Within HSE06 on r2SCAN+rVV10 geometries, polar orthorhombic Hf0.5Zr0.5O2 (space group 29) with cation-site Mg at 6.25% and compensating O vacancies on 3.12% of the O sublattice ((001)-oriented film at 0% epitaxial strain, biaxial, one Hf15Zr15Mg2O62 special quasirandom structure, uniform switching through the Pbcm phase, oxygen ions passing through the cation planes) is found to have a calculated energy band gap (at the transition state) of 4.9 eV.
Within DFT-HSE06, tin at the gallium position paired with iron at the gallium position in wurtzite GaN [P6_3mc, #186] (charge +1, spin 5/2, about Cs symmetry, nucleus: Sn with 4 N at 2.03 to 2.04 Å, part of the defect, 3.24 Å from the atom with the most spin) (remark: the isotropic part lacks core polarization) is found to have a ¹¹⁹Sn isotropic hyperfine parameter of -19.6 MHz and an anisotropic ¹¹⁹Sn hyperfine coupling constant b (A∥ = a + 2b) of -2.17 MHz.
Within HSE06 on r2SCAN geometries, an O atom (bonded to 1 In and 3 Zn; 2.72 Å from the defect) at interstitial H (charge -1; as H on metal; nearest metals Zn at 1.5 Å, Zn at 1.8 Å, Zn at 1.9 Å, Zn at 2.9 Å and Zn at 3.4 Å) in non-crystalline In–Ga–Zn oxide with [In]:[Ga]:[Zn] = 2:1:3 (remark: such values missed their lab check; a learned potential made the glass; usually not the lowest form at this charge; includes a lasting rearrangement of the glass; the sign means little, as η is near 1) is found to have an electric quadrupole coupling constant C_Q of the O-17 nucleus of -2.11 MHz.
the gas-phase ion-pair formation e⁻ + NiH(dmamp) → Ni(dmamp)⁺ + H⁻ + e⁻ (dmamp: 1-dimethylamino-2-methyl-2-propoxo) was studied in ωB97M-V//ωB97X-D3(BJ) (remark: not checked against measurements), where its thermodynamic energy threshold E_thr at 0 K equals 8.43 eV.
Within PBEsol on r2SCAN geometries, lithium diffusing interstitially in Al1 C1 V2 [P6_3/mmc, #194] (remark: not checked against measurements; a structure wasn't relaxed in its final electronic state) is found to have an in-plane migration barrier, (001) plane of 0.71 eV, an upper bound on the migration barrier for three-dimensional diffusion of 4.17 eV and a solution energy at the highest saddle point, relative to bulk Li of 3.37 eV.
An iron interstitial defect in trigonal Te [P3_121, #152] was studied in DFT-HSE06 (remark: an unsure finite-size correction; a lower state may be missing; a charge may not be stable; this method missed its lab check on levels), where its E_ZPL (electron capture, initial charge +2) equals 0.34 eV, its lattice relaxation energy for electron capture by the +2 charge state equals 0.20 eV, its average phonon energy ⟨ħω⟩ for electron trapping at a defect of charge +2 equals 8 meV, its lower bound on the electron–phonon coupling strength (Huang–Rhys S) for electron capture at defect charge +2 equals 25.6 and its classical barrier for nonradiative electron capture in the +2 charge state equals 0.02 eV.
Within DFT-r2SCAN, a Zn atom (bonded to 4 O at 1.87 to 2.05 Å) in non-crystalline In–Ga–Zn oxide with [In]:[Ga]:[Zn] = 3:1:1 (quenched structure 7, no defects) (remark: such values missed their lab check; a learned potential made the glass) is found to have a ⁶⁷Zn quadrupolar coupling constant C_Q of -26.8 MHz and a η_Q of 0.32.
The reaction Si-CH3 + CH3OH → Si-OCH3 + CH4 of one molecule with one Si-CH3 bond in hydrogenated amorphous silicon carbide (SiC:H) with 42% H (modelled as Si40C44H60) (at one 1.86 Å bond picked as typical, with the attacked Si bonded to 4 C, and the leaving C to 3 H and 1 Si at angles of 107°, 113° and 114° to the bond) was studied in PBE0-D3(BJ) on r2SCAN+rVV10 geometries (remark: the same calculation in r2SCAN+rVV10 missed its lab check on reaction energies; the glass is a bond-switching model), where its final-state energy relative to the free reactant molecule and pristine glass (by-product in the gas phase, negative if exoergic) equals -1.17 eV.
Within ωB97M-V/C-PCM//B3LYP-D4 with no outer waters and a literature proton hydration energy, the ionization equilibrium Ba(C6H6O7)(H2O)8 ⇄ H⁺ + Ba(C6H5O7)(H2O)5⁻ + 3 H2O in aqueous medium (ligand, in any protonation state: citrate) (remark: the same calculation in ωB97M-V/SMD missed its lab check) is found to have a dissociation constant (pKa, 25 °C) of 3.8.
Within DFT-r2SCAN, an O atom (bonded to 4 Ga; 3.60 Å from the defect) at two interstitial H from a split H2 (charge 0; as one H on metal and a hydroxyl; the metals nearest to either H are Ga at 1.6 Å, Ga at 2.4 Å, Ga at 2.5 Å, Zn at 2.8 Å and Ga at 3.0 Å) in amorphous Ga-Zn oxide (Ga:Zn = 5:1) (remark: not checked against measurements; a learned potential made the glass; with the core hole its sign may differ) is found to have an initial-state O 1s core-level binding energy shift relative to the O average in the defect-free film of -0.37 eV and an O 1s binding energy shift in the initial-state approximation, relative to the same atom without the defect of -0.41 eV.
Within harmonic transition-state theory on optB88-vdW//rev-vdW-DF2, the reaction MoO2Br2* → MoO2Br* + Br* on Si-terminated Mo3Si(110) precovered with 5.9 I per nm² (1.35 nm² cell) (remark: the same calculation in rev-vdW-DF2 missed its lab check on clean surfaces' barriers; the layer rearranges into a higher form than its reference, and a lower one may exist; the barrier may be far too high, as the path may not begin at the reactant's lowest pose; only an estimate, as no saddle converged; may be too fast, as any rise to the separated fragments isn't counted) is found to have a decadic logarithm of the forward rate coefficient in s⁻¹ at 200 °C of 8.5, a decadic logarithm of the forward rate coefficient in s⁻¹ at 300 °C of 9.2 and a decadic logarithm of the forward rate coefficient in s⁻¹ at 400 °C of 9.7.
Within HSE06-D3(BJ) on r2SCAN+rVV10 geometries, monolayer PtSSe on monolayer HfS2, S-Pt-Se from the bottom, in the stacking halfway between AbC AcB and AbC BaC (site letters run upward, cations lowercase and anions uppercase, layers constrained to equal in-plane lattice constants) (remark: not checked against measurements; sensitive to the layer spacing, which this method didn't relax) is found to have a stacking energy with respect to AbC AcB of 28.20 meV per unit cell.
The band of the rock of CH3 bonded to Si (mixed with the antisymmetric Si-C stretch of CH3 bonded to Si; the 2nd highest in wavenumber of 3 such; 2 modes per cell) at the reacting site before the step O-SiMe3* + AlMe2(OiPr) → O-AlMe(OiPr)* + SiMe4 (earlier: SiMe3(NMe2) binds at O-H and loses NMe2 as HNMe2) on (101)-oriented alpha-cristobalite SiO2 with 4.9 Q3 Si-OH surface sites per nm² (lateral cell size 1.6 nm²) was studied in rev-vdW-DF2 (remark: such values missed their lab check in r2SCAN+rVV10), where its intensity-weighted average harmonic wavenumber equals 748 cm⁻¹.
perovskite-type SrHfO3 with 2 Gd and 1 vacancy, both on the Sr sublattice, per 8 formula units (most stable configuration found, stress-free, Pm symmetry, pseudocubic setting (a ≤ b ≤ c)) was studied in PBEsol on r2SCAN+rVV10 geometries (remark: not checked against measurements), where its average Born effective charge of Hf along the a axis equals 5.47 e, its mean Born effective charge Z*_bb of Hf equals 5.62 e, its mean Hf Born charge Z* parallel to the c axis equals 5.70 e, its average Born effective charge of O along the a axis equals -2.66 e, its mean Born effective charge Z*_bb of O equals -2.69 e and its mean O Born charge Z* parallel to the c axis equals -2.74 e.
Ru(CH3C(CH)C(CH2)CH3)(CO)3* → Ru(CO)3* + CH3C(CH)C(CH2)CH3* on the Al/Ru-terminated RuAl(110) surface was studied in optB88-vdW//rev-vdW-DF2 (remark: this method puts whole depositions too far uphill), where its reaction energy relative to isolated adsorbed species, without coadsorbate interactions equals -0.13 eV.
oxygen-deficient ferroelectric o-phase Hf0.5Zr0.5O2 (Pca2_1), uncompensated, O-site vacancy fraction 3.12% (film orientation (111), biaxial strain 0%, one Hf16Zr16O62 SQS, switching path: uniform, polar ↔ spacer layer swap) was studied in DFT-PBEsol (remark: not checked against measurements), where its ferroelectric switching barrier equals 63.0 meV per formula unit, its total energy change on polarization reversal with the dopant configuration frozen equals 14.8 meV per formula unit and its half of the polarisation reversal 2P_s along the c-axis equals 55.5 μC/cm2.
the reaction NbBr5* → NbBr4* + Br* on Si-terminated NbSi2(10-12) precovered with 7.8 Cl per nm² (1.53 nm² cell) was studied in optB88-vdW//rev-vdW-DF2 (remark: the same calculation in rev-vdW-DF2 missed its lab check on clean surfaces' barriers; the surface itself rearranges; an adsorbed state may be short-lived; the layer has a lower arrangement that the search missed; the layer rearranges into a higher form than its reference, and a lower one may exist), where its activation barrier relative to the adsorbed reactant equals 0.59 eV.
Within LAK on r2SCAN geometries, an O atom (bonded to 3 Ga; 3.06 Å from the defect) at an O vacancy (charge 0; the missing O was bonded to 1 In and 2 Ga; nearest metals Ga at 1.5 Å, In at 1.8 Å, Ga at 2.3 Å, Ga at 3.2 Å and Ga at 3.4 Å) in amorphous In-Ga-O with In:Ga = 1:5 (remark: such values missed their lab check; a learned potential made the glass) is found to have an electric quadrupole coupling constant C_Q of the O-17 nucleus of 4.96 MHz.
C2H2 adsorbate on Si(111) with a complete Si–H termination layer (non-dissociative adsorption, θ = 0.87 nm⁻²) was studied in HSE06-D3//r2SCAN+rVV10 (remark: not checked against measurements), where its energy of adsorption, negative when adsorption is favorable equals -0.15 eV.
Within RPBE + defect scattering theory, the N_Os-derived rearranged defect in Os1 Si1 [Pm-3m, #221] (remark: not checked against measurements; a host atom left its site as it relaxed; spin-orbit coupling would change it; another form has nearly the same energy) is found to have a specific residual resistivity (dilute limit) of 25.3 μΩ cm per at.%.
An In atom (bonded to 6 O at 2.07 to 2.40 Å) in non-crystalline In–Ga–Zn oxide with [In]:[Ga]:[Zn] = 2:3:1 (quenched structure 4, no defects) was studied in DFT-r2SCAN (remark: such values missed their lab check, which had only other elements; a learned potential made the glass), where its ¹¹⁵In nuclear quadrupole coupling constant (C_Q) equals 256 MHz and its η_Q equals 0.79.
Within r2SCAN+rVV10, polar orthorhombic (Pca21) Hf0.5Zr0.5O2 with Ba on 6.25% of the cation sites and W on 6.25% of the cation sites (relaxed lattice parameters and positions (zero stress), one Hf14Zr14Ba2W2O64 SQS, no configurational averaging) is found to have a V per cation of 34.70 Å³ and a mean polar shift of the anions from ideal fluorite positions of 0.251 Å.
Within DFT-r2SCAN, Co substituting for Al at the coincidence interface of Al-terminated θ-CuAl2(001) with Ti(0001) (interfacial solute density of one atom per 1.08 nm², 3:15 surface cells in coincidence at 15°, titanium layer strained by 0.1% and -3.6%) (remark: not checked against measurements; an idealized interface, with no sites tried inside the Ti; the partner has distorted; may depend strongly on the coverage; the host has moments that may be an artifact; the interface was relaxed in a higher electronic state; the conductor would break within itself first; the fracture surfaces are metastable) is found to have a free surface segregation energy, substitutional bulk CuAl2 reference, solute at the Ti fracture surface, negative for binding of -0.01 eV.
Within r2SCAN+rVV10, the reaction P-O + HCl → P-Cl + H-O of one molecule with one P-O bond in BPSG oxide with atomic ratios B/Si = 3/14 and P/Si = 2/14 (simulation cell Si28B6P4O75) (at the saddle point for cleavage of one representative 1.57 Å bond between the attacked P, bound to 4 O, and the leaving O, bridging 1 P and 1 Si at 123°) (remark: the glass is a bond-switching model) is found to have a Bader atomic charge Q of the attacked phosphorus centre of 3.50 e, an AIM charge on the departing oxygen atom of -1.48 e, a net atomic charge of the molecule's Cl from Bader analysis of -0.58 e and a Bader effective charge of the H atom that undergoes transfer of 0.64 e.
4H-SiC (P63mc) with a substitutional Be concentration of 3.0×10²¹/cm³ (6.25% of Si lattice sites) (periodic supercell, dopant charge state q = 0, h site next to 4 C, undoped r2SCAN cell parameters, site point group 3m, SOC not included) was studied in DFT-r2SCAN (remark: not checked against measurements; another form is close in energy, and other methods may prefer it; its carriers are neither clearly free nor bound; the valence band edge is ill-defined), where its calculated mean energy of the minority-spin in-gap impurity band above the valence band maximum equals 0.25 eV, its calculated minimum energy E_min of the impurity-derived minority-spin gap states (vs. VBM) equals -0.35 eV, its calculated upper edge of the minority-spin impurity band in the gap, measured from the valence band maximum equals 0.67 eV, its minority-spin (↓) in-gap IB filling equals 6 %, its Be-projected weight of the in-gap impurity band (minority spin) equals 10 % and its percentage of the dopant-induced minority-spin band in the gap residing on the atoms next to beryllium equals 60 %.
gaseous HfCpH3 (name: (cyclopentadienyl)trihydridohafnium) was studied in binary-encounter-Bethe (BEB) theory on G0W0 levels//ωB97X-D3(BJ) (remark: not checked against measurements), where its total electron ionization cross section at 10 eV equals 0.0290 Å², its total electron ionization cross section at 12 eV equals 1.39 Å², its total electron ionization cross section at 15 eV equals 3.77 Å², its total electron ionization cross section at 20 eV equals 7.86 Å², its total electron ionization cross section at 30 eV equals 13.3 Å² and its total electron ionization cross section at 50 eV equals 17.2 Å².
Within CCSD(T)//ωB97X-D3(BJ), the gas-phase dissociative electron attachment e⁻ + IrCp(NH3) → IrCp⁻ + NH3 (remark: not checked against measurements) is found to have a thermodynamic energy threshold E_thr at 0 K of 0.38 eV.
the reaction Al(CH3CH(CH2)CH3)2* → Al(CH3CH(CH2)CH3)* + CH3CH(CH2)CH3* on Al-terminated D023-ZrAl3(110) was studied in RPBE//rev-vdW-DF2 (remark: this method puts whole depositions too far uphill), where its reaction energy relative to isolated adsorbed species, without coadsorbate interactions equals -0.32 eV.
the aqueous conversion of [Hf(H2P2O7)(OH)2(H2O)4] (capped trigonal prismatic, singlet, ligand bound by 1 phosphoryl O, protonated at phosphoryl O ×2) to [Hf(H2P2O7)(OH)2(H2O)3] (pentagonal bipyramidal, singlet, ligand bound by 2 phosphoryl O, protonated at phosphoryl O ×2) (balanced by liquid water; ligand, in any protonation state: pyrophosphate) was studied in PBE0-D3(BJ)/SMD//B3LYP-D4 with no outer waters (remark: not checked against measurements), where its standard Gibbs energy difference (products − reactants) at 25 °C equals -5.7 kJ mol⁻¹.
Within r2SCAN ΔSCF on r2SCAN+rVV10 geometries, a surface Ta atom (bonded to 3 N, and to 2 C and O of the adsorbate; level with the adsorbate-free surface's top heavy atom; one of 2 alike) beside reacted hexafluoroacetylacetone (enol) (split into C5HF6O2 (on Ta) and H (on Ta)) on bare θ-TaN(0001), ending in Ta (coverage = 1.12/nm2) (remark: its lab check passed, but had no case like this; the surface is metastable, as it has a lower form; its calibration, in a metal, may not carry over; other products may be lower) is found to have a Ta 4f7/2 binding energy (referenced to the Fermi level, calibrated to one measured line) of 22.92 eV.
Within r2SCAN+rVV10 on rev-vdW-DF2 geometries, an ordered monolayer of the thiol C11H22S (R-SH → RS* + ½ H2, R = undec-10-enyl) on clean Au(111) (areal density 3.92 nm⁻², 2-molecule supercell) (remark: not checked against measurements; without the metal adatoms that real thiolates bind; without the herringbone reconstruction) is found to have a ΔE_rxn per molecule (vs uncoated surface + gas, negative if favourable) of -1.48 eV.
Within DD-PBE0, interstitial O in non-crystalline InGaZnO4 (at a site where it rests at charge 0 as a peroxide ion, with O bonded to Ga at 1.98 Å, Zn at 2.23 Å, In at 2.25 Å, and O bonded to Ga at 1.97 Å, Zn at 2.43 Å) (remark: a learned potential made the glass; not checked against measurements, and a related check on crystals missed; a single hole may be bound too weakly; one site in one model) is found to have a correlation energy U including structural relaxation of -0.23 eV.